DFT results

We ran RPBE on rescaled rev-vdW-DF2 geometries on one carbon atom incorporated on the titanium sublattice of Al3Ti at 4.0 Å below the aluminum-terminated (110) face (off-site relaxation of C) (remark: the same calculation in rev-vdW-DF2 missed its lab check on pure metals) and found that its substitutional incorporation energy (C supplied by gaseous CH4 minus 2 H2, displaced Ti going to crystalline Ti) is 4.55 eV.
When OH/H-terminated Si(100)-(2×1), one OH and one H per dimer with the OH all on one side of the row, with 3.4 OH per nm² replaced by F (1.18 nm² surface cell) is calculated with HSE06//r²SCAN+rVV10 (remark: r2SCAN+rVV10 missed its lab check on level shifts), the E_VBM − E_vac of the slab is -6.25 eV and the conduction band minimum of the slab relative to vacuum is -4.47 eV.
We ran HSE06 on r²SCAN geometries on a Zn atom (neighbours O at 1.94, 1.98, 2.09 and 2.44 Å; nearest metal In at 2.95 Å; 2.01 Å from the defect) at an O vacancy (charge +1; the missing O was bonded to 1 In, 1 Ga and 1 Zn; nearest metals Ga at 1.7 Å, Zn at 2.0 Å, In at 2.5 Å, Ga at 3.1 Å and In at 3.4 Å) in a-In–Ga–Zn–O with cation ratio In:Ga:Zn = 1:3:2 (remark: not checked against measurements; a learned potential made the glass; the isotropic part lacks core polarization; this form is never the stable one in HSE06) and found that its isotropic ⁶⁷Zn hyperfine coupling constant is 115 MHz, its principal ⁶⁷Zn hyperfine coupling constant of smallest magnitude is 106 MHz, its ⁶⁷Zn HFC tensor principal value of intermediate magnitude is 108 MHz and its largest-magnitude principal component of the zinc-67 hyperfine interaction is 130 MHz.
When rutile-structured TiO2 with 2 aluminum substituted for titanium and 1 missing oxygen atom per 16 formula units (lowest arrangement found, (100) film at 0% biaxial strain, space group Cm, the ideal rutile cell's axes, single domain at 0 K and fixed strain) is calculated with PBEsol (remark: the same calculation in r2SCAN+rVV10 missed its lab check; functionals give different space groups; undoped rutile TiO2 comes out much too soft), the smallest principal component of the static permittivity tensor is 71.1, the middle eigenvalue of ε_static is 153 and the static relative permittivity εr (maximum principal value) is 283.